TaMo, (010) film, about 9 Å thick ({110} on the underlying cubic axes) / r²SCAN / density of states within about 0.2 eV of the Fermi level 0.768 states/eV per atom